[PBEsol on HSE06 geometries] HfO2 (space group Pca21), N on O's site next to Ta on Hf's site, charge +1, spin 1/2, on the O site with 3 Hf at a mean 2.10 Å, about C1 symmetry (remark: the electron may be partly the host's own): combined contribution of all hafnium atoms to the net spin magnetisation = 0.00 electrons, combined contribution of all nitrogen atoms to the net spin magnetisation = 0.73 electrons, combined contribution of all oxygen atoms to the net spin magnetisation = 0.28 electrons, combined contribution of all tantalum atoms to the net spin magnetisation = -0.01 electrons
[PBEsol on HSE06 geometries] ordered Hf0.5Zr0.5O2 (space group Pc, #7), Sc–N defect pair (ScHf–NO), polar orthorhombic polymorph, (001) planes occupied alternately by hafnium and zirconium, net charge +1, electron spin 1/2, at the oxygen position averaging 2.11 Å from 2 Hf and 1 Zr, symmetry close to C1: combined contribution of all hafnium atoms to the net spin magnetisation = 0.01 electrons, combined contribution of all nitrogen atoms to the net spin magnetisation = 0.70 electrons, combined contribution of all oxygen atoms to the net spin magnetisation = 0.27 electrons, combined contribution of all scandium atoms to the net spin magnetisation = 0.00 electrons, combined contribution of all zirconium atoms to the net spin magnetisation = 0.01 electrons
[DD-PBE0 on HSE06 geometries] hexagonal lanthana (space group P-3m1, #164), vacancy–Hf defect pair (VO–HfLa), q = -2, S = 3/2, O site with 4 La neighbors at an average distance of 2.39 Å, approximately C_3v symmetry (remark: the ground state is unsure): combined contribution of all hafnium atoms to the net spin magnetisation = 0.23 electrons, combined contribution of all lanthanum atoms to the net spin magnetisation = 1.82 electrons, combined contribution of all oxygen atoms to the net spin magnetisation = 0.95 electrons
[r2SCAN on HSE06 geometries] zircon-type hafnium orthosilicate, Y–P defect pair (YHf–PSi), defect charge -1, electron spin 1/2, point symmetry ~C1 (remark: this charge is never the stable one): combined contribution of all hafnium atoms to the net spin magnetisation = 0.04 electrons, combined contribution of all oxygen atoms to the net spin magnetisation = 0.46 electrons, combined contribution of all phosphorus atoms to the net spin magnetisation = 0.48 electrons, combined contribution of all silicon atoms to the net spin magnetisation = 0.01 electrons, combined contribution of all yttrium atoms to the net spin magnetisation = 0.00 electrons